Simulation summary

compound & symmetry & system & method & remark & defect density threshold for 10% suppression of κph at room temperature [cm⁻³] & defect density threshold for 50% suppression of κph at room temperature [cm⁻³] \\
\hline
4H-SiC & P6₃mc & Y_C center, 4H phase, Y displaced from the quasi-cubic C site into an interstitial-vacancy-like geometry, +3 charge state, without phonon-electron scattering, isotropic average & HSE06 (partly with r2SCAN force constants) + T-matrix and Boltzmann transport & the same calculation in r2SCAN missed its lab check on dopants that give free carriers; the defect's scattering is probably a little low; from a small supercell, whose images affect the defect strongly & 1e+18 & 2.1e+19 \\
diamond (C) & - & Ce_C center, q = +2, without phonon-carrier scattering & r2SCAN + T-matrix and Boltzmann transport & this method missed its lab check on dopants that give free carriers & 8.8e+17 & 1.2e+19 \\